First-principles data

formula & case & theory & remark & C 1s binding energy (referenced to the vacuum level of the adsorbate-free surface, calibrated to one measured line) [eV] \\
\hline
amorphous SiO$_2$ surface at a coverage of 4.1 OH per nm² & C atom (in a molecule with no bond to the surface; bonded to 2 C and F; one of 2 alike) of intact adsorbed hexafluorobutadiene, adsorption density 0.69 nm⁻² & HSE06 ΔSCF on r²SCAN+rVV10 geometries & its lab check passed, but had no case like this; one small patch, and a learned potential made the glass; the surface is metastable, as it has a lower form & 293.56 \\